Calculated properties

At the r2SCAN+rVV10 level, Cu2HgSiS4 in I-42m shows a bulk modulus of 85 GPa.
According to DFT-HSE06, CuZn<sub>2</sub>GaTe<sub>4</sub> in I-42m, tetragonal has a theoretical least direct gap of 1.77 eV.
According to DFT-r2SCAN, distorted-rutile NbO<sub>2</sub> in I4<sub>1</sub>/a, tetragonal has a formation energy of -2.8 eV/atom. In experiments on it, the formation enthalpy is -795.7 kJ/mol (298 K).
At the r2SCAN+rVV10 level, the Cu interstitial (Cu<sub>i</sub>) in ordered Mg<sub>0.2</sub>Zn<sub>0.8</sub>Te in P3m1, trigonal (remark: may include the filling of a band) shows a binding energy of one added Cu atom of -2.33 eV.
At the DFT-r2SCAN level, RbHf<sub>2</sub>Sb<sub>3</sub>O<sub>12</sub> in R-3c, rhombohedral shows a volume of 18 Å³/atom.
At the DFT-r2SCAN level, G-phase Sc<sub>6</sub>Co<sub>16</sub>Si<sub>7</sub> shows a shear modulus of 96 GPa and a Young's modulus of 241 GPa.
According to DFT-PBEsol, cubic ScB<sub>12</sub> has a formation energy of -0.2 eV/atom.
At the r2SCAN+rVV10 level, the Ni<sub>2</sub>Sn (10-12) surface in P6<sub>3</sub>/mmc, hexagonal (no spin) shows a work function of 4.5 eV.
According to DFT-r2SCAN, the N interstitial (N<sub>i</sub>) in Sr<sub>3</sub>Y(BO<sub>3</sub>)<sub>3</sub> in R-3, rhombohedral has a volume that one added N atom takes up of 22.2 Å³ and a change of the cell's net moment with one N atom added of 1 μB.
According to DFT-HSE06, ZnH<sub>2</sub>C<sub>4</sub>O<sub>4</sub> in C2/c, monoclinic has a theoretical band gap of 4.7 eV.
According to r2SCAN+rVV10, delafossite CuScO<sub>2</sub> in R-3m, rhombohedral has a bulk modulus of 153 GPa.
At the r2SCAN+rVV10 level, the Tb<sub>5</sub>Se<sub>6</sub> (20-1) surface in C2/m, monoclinic shows a surface energy of 0.7 J/m2.
At the HSEsol level, ordered MgSn<sub>0.9375</sub>Ge<sub>0.0625</sub>AsP in C2, monoclinic shows a net magnetic moment of 0.0 μB/atom.
According to DFT-r2SCAN, the (100) surface of BaC4O4 in I4/mcm has a surface energy of 0.3 J/m2.
According to HSEsol, Ba<sub>15</sub>CuSn<sub>8</sub>Te<sub>24</sub> in P1, triclinic has a volume of 40 Å³/atom.
According to GW (G₀W₀@r2SCAN), Ba<sub>5</sub>Ga<sub>4</sub>Se<sub>10</sub> in Fmm2, orthorhombic (start: r²SCAN) has a theoretical band gap of 3.4 eV.